We ran HSE06 hybrid DFT on VZrGe (I4/mmm, tetragonal) and found that its DOS near EF (about ±0.4 eV) is 0.399 states/eV per atom.
We ran GGA-PBEsol on Mg3Y (Pm-3m) and found that its cell volume per atom is 24.8 A^3/atom.
We ran HISS on Rh5Sb3 (Cmmm, orthorhombic) and found that its calculated VBM–CBM gap is 0.00 eV.
We ran GGA-PBEsol on Au5Mn (Cmmm, orthorhombic) (in the MnPd5 lattice) (remark: without LO-TO splitting) and found that its highest optical phonon frequency at Γ is 242 cm-1.
When Sn2Ge2SeTe3 (R3m, rhombohedral) is calculated with DFT-LDA, the calculated VBM–CBM gap is 0.45 eV.
We ran r²SCAN-L on Sc2GeSe (R-3m, rhombohedral) and found that its formation enthalpy is -1.35 eV atom⁻¹.
We ran GGA-PBEsol on Cd2MgS3 (I-4m2, tetragonal) (uniaxially strained by +0.5% along [001]) and found that its lowest zone-center optical phonon frequency (negative if imaginary) is 49.23 cm-1, its average lattice thermal conductivity at 300 K is 9.399 W m⁻¹ K⁻¹, its κL (⊥ c, 300 K) is 10.26 W m⁻¹ K⁻¹ and its direction-averaged lattice contribution to the thermal conductivity at 300 K with every element isotopically pure is 9.667 W m⁻¹ K⁻¹.
We ran optB88-vdW on AlPdCaSi2 (I-4m2, tetragonal) (under biaxial strain of +2.4% in the (100) plane) and found that its DOS near EF (about ±0.2 eV) is 0.225 states/eV per atom, its strain-induced change in total energy is 11.28 meV atom⁻¹ and its mean in-plane stress σ∥ (positive = tensile) is 4.158 GPa.
We ran DFT-LDA on IrRu (P-6m2, hexagonal) and found that its cell volume per atom is 13.5 A^3/atom.
When Nb4Mn (I4/m) (+3% biaxial strain in the (001) plane) is calculated with r²SCAN+rVV10, the cell volume per atom is 16.9 A^3/atom.
When ZnNiLa2 (Amm2, orthorhombic) is calculated with SevenNet-l3i5 (machine-learned potential) (remark: doubtful: it relaxed to a cell whose proportions differ from the given one's by over 8%), the formation enthalpy is -0.32 eV atom⁻¹.
When RuMnTi2 (Fm-3m, cubic) is calculated with r2SCAN meta-GGA (remark: doubtful), the cell volume per atom is 14.0 A^3/atom.
We ran HISS on Pt6YSb (P4/mmm, tetragonal) and found that its cell volume per atom is 16.6 A^3/atom.
When Li2CdSnTe3Se (Cm) is calculated with TASK, the conduction-band effective mass is 0.32 m_0.
We ran WC on Ni3In (P63/mmc) (+3% biaxial strain in the (11-20) plane) and found that its DOS near EF (about ±0.2 eV) is 1.199 states/eV per atom, its spin polarization P close to the Fermi level is -38.09 % and its largest local magnetic moment (spin contribution) is 0.190 Bohr magnetons.
When Ru7Co (Fm-3m, cubic) is calculated with r2SCAN meta-GGA, the cell volume per atom is 13.2 A^3/atom.